r2SCAN+D3(BJ) gives V2MoS5Te (space group P3m1) a net spin moment of 0.21 μB/atom.
hybrid DFT (HSE06) predicts that Mn3PdAs (space group No. 115) has a net spin moment of 0.00 μB/atom.
r2SCAN+rVV10 predicts that FrIrF6 (space group No. 148) has a net spin moment of 0.25 μB/atom.
LAK gives Sc2HfVO (space group No. 123) (remark: not the ground state) a net spin moment of 0.29 μB/atom.
r2SCAN+SOC predicts that TiRhNi2 (space group No. 139) (pressure: 4.5 GPa) has a net spin moment of 0.26 μB/atom.
TASK predicts that BaCrNiAs2 (space group No. 119) (+1.2% equibiaxial strain in (100)) (remark: doubtful) has a net spin moment of 0.40 μB/atom.
WC gives Sc4HfTiIn6 (space group No. 139) a net spin moment of 0.00 μB/atom.
DFT (r2SCAN) predicts that hcp Co (+4.5% [1-100]/[0001] shear strain) (remark: doubtful: the cells may differ in a second way, such as a distortion that only some of them made, so their differences needn't come from the stated change) has a net spin moment of 1.74 μB/atom. Experiment gives unstrained Co (P63/mmc) a saturation moment per atom of 1.7 μB (0 K).
MS0 predicts that KOsF6 (space group No. 148) has a net spin moment of 0.38 μB/atom.
HISS gives Gd3As2Bi (space group No. 164) a net spin moment of 3.50 μB/atom.
DFT (r2SCAN) predicts that VPtSi (space group No. 62) (remark: not the ground state) has a net spin moment of 0.35 μB/atom.
hybrid DFT (HSE06) gives Pd3FeCu2 (space group No. 123) a net spin moment of 0.70 μB/atom.